formula & symmetry & system & theory & remark & result & lab value \\
\hline
cubic AlAsO$_4$ & No. 216 & - & PBEsol & - & incompressibility 107 GPa & AlAsO4 (trigonal, P3121): bulk modulus 36 GPa \\
tetragonal IrLuSi$_3$ & No. 107 & - & PBEsol & - & min. optical phonon freq. at Γ (imag. as negative) 81.35 cm⁻¹ & - \\
cubic Rh$_2$YCa & No. 225 & with the lattice vectors of CaYPt$_2$ & r2SCAN & - & density of states within about 0.2 eV of the Fermi energy 0.360 states/eV per atom; average Fermi velocity 8.056 10⁵ m/s; isotropically averaged Drude plasma energy 5.570 eV; (ρλ)_avg over directions 13.48 10⁻¹⁶ Ω m² & - \\
SrNi2Ge & P63/mmc & - & PBEsol & - & density of states within about 0.2 eV of the Fermi energy 0.621 states/eV per atom & - \\
trigonal In$_4$N$_3$As & No. 156 & -1.2% [0001] uniaxial strain & PET-OMat-S (machine-learned potential) & without LO-TO splitting & highest Γ-point phonon frequency 512 cm⁻¹ & - \\
tetragonal GaCuBaSi$_2$ & No. 119 & - & PET-OMat-S (machine-learned potential) & - & G$_H$ 35.13 GPa; E$_{VRH}$ 89.87 GPa; elastic stiffness coefficient c$_{11}$ 101.3 GPa; elastic stiffness coefficient c$_{12}$ 50.27 GPa; elastic stiffness coefficient c$_{13}$ 48.96 GPa; elastic stiffness coefficient c$_{33}$ 111.9 GPa & - \\
perovskite GaYO$_3$ & No. 62 & - & LDA & - & m$_h$* (harmonic average over directions) 1.142 m_e & - \\
hexagonal W$_3$Ta$_2$CN$_4$ & No. 187 & - & PET-OMat-S (machine-learned potential) & - & incompressibility 335 GPa & - \\
tetragonal ZnCoMn$_2$ & No. 99 & - & HSE06 & - & average volume per atom 15.4 Å3/atom & - \\
TaPt & Pmma & - & r2SCAN & - & average volume per atom 16.2 Å3/atom & - \\
tetragonal HgPb$_2$ZnS$_4$ & No. 111 & - & r2SCAN & - & electron effective mass m* 0.30 m_e & - \\
orthorhombic Cr$_3$MnW$_2$ & No. 38 & - & r2SCAN & - & min. optical phonon freq. at Γ (imag. as negative) 120.7 cm⁻¹ & - \\
L12 TiPt$_3$ & No. 221 & - & LDA & - & average Fermi velocity 2.338 10⁵ m/s & - \\
hexagonal GdHAt$_2$ & No. 194 & with the lattice vectors of LuHAt$_2$ & rVV10 & - & net magnetic moment μ 1.75 μB per atom & - \\
monoclinic HgCu$_2$SiS$_4$ & No. 7 & under +3% shear between [001] and [010] & CAM-B3LYP & - & calculated smallest valence-to-conduction band gap at the same k-point 4.764 eV & - \\
rhombohedral Hg$_2$Li$_2$PSb & No. 160 & - & r2SCAN & without LO-TO splitting & highest Γ-point phonon frequency 294 cm⁻¹ & - \\
orthorhombic RhMo & No. 65 & - & PBEsol & doubtful: it relaxed to a cell whose proportions differ from the given one's by over 8% & phonon contribution to the basal-plane electrical resistivity at 300 K 6.302 micro-ohm cm; phonon-limited resistivity along the c axis at 300 K 6.138 micro-ohm cm; electron-phonon coupling strength λ 0.336; electronic mean free path at T = 300 K 13.63 nm & - \\
trigonal PtLaSbO$_6$ & No. 149 & -1.6% equibiaxial strain in (0001) & HSE06 & - & calculated smallest valence-to-conduction band gap at the same k-point 4.397 eV & - \\
GaAl6P7 & R3m & - & PBEsol & - & elastic stiffness coefficient c$_{13}$ 46.30 GPa; elastic stiffness coefficient c$_{33}$ 167.2 GPa; elastic stiffness coefficient c$_{44}$ 41.09 GPa; Voigt-Reuss-Hill Poisson ratio ν$_{VRH}$ 0.272; calculated Vickers hardness (empirical relation) 7.041 GPa; polycrystalline longitudinal sound velocity 7.559 km s⁻¹ & - \\
tetragonal AgSrSCl & No. 129 & +1.2% [001] uniaxial strain & r2SCAN & - & average volume per atom 23.2 Å3/atom & - \\
tetragonal MoTiN$_2$ & No. 141 & - & PBEsol & - & enthalpy of formation -1.10 eV atom⁻¹ & - \\
tetragonal YGe$_2$TaO$_8$ & No. 119 & - & GAM & - & calculated E$_g$ 3.60 eV & - \\
T′-CuLa$_2$O$_4$ & No. 139 & +2% equibiaxial strain in (110) & LDA & - & density of states within about 0.2 eV of the Fermi energy 0.151 states/eV per atom; strain energy 10.03 meV/atom; mean in-plane normal stress in the tension-positive convention 5.669 GPa & - \\
Hf3TiRh4As4 & P-43m & - & rSCAN & - & enthalpy of formation -1.06 eV atom⁻¹ & - \\